Calculated properties

Q: What does HSE06-D3(BJ)//r2SCAN+rVV10 give for the reaction Pd(NMe3)* + 2 Cl* → Pd vacancy + PdCl2(NMe3)(g) at a top Pd atom (originally bonded to 4 Cl) on (110) face of alpha-PdCl$_{2}$ (cell area 1.55 nm²) (remark: not checked against measurements; a state may be metastable)?
A: The desorption energy (E$_{des}$) of the etch product is 4.13 eV.

Task: estimate the r2SCAN+rVV10 result for the reaction Al(CH3COO)3* → Al vacancy + Al(CH3COO)3(g) at a top Al atom (originally bonded to 6 F) on α-AlF3(01-12) at its sixfold site (1.92 nm² cell) (remark: not checked against measurements; a state may be metastable).
Answer: desorption energy (E$_{des}$) of the etch product 6.86 eV